Calculated properties

compound  case  functional  r_Al–C (bond formed during the reaction) [Å]  Al–C Mayer BO (bond made in the reaction)
product complex of the gas-phase ligand exchange AlH(CH3)2 + Al(N(CH3)2)3 → AlH(N(CH3)2)(CH3) + Al(N(CH3)2)2(CH3)  singlet  ωB97X-D3(BJ)  1.96  1.19